crystal & system & method & remark & ΔQ relative to Nb self-diffusion (ΔEm − Eb, vacancy mechanism, Eb > 0 for attraction) [eV] \\
\hline
substitutional Zn on the Nb site in amorphous Ni₆₀Nb₄₀ & mean over sites & r²SCAN & this method missed its lab check; a learned potential made the glass; only 2 sites gave a value; sites were chosen for an easy hop of the host's atom & -0.27 \\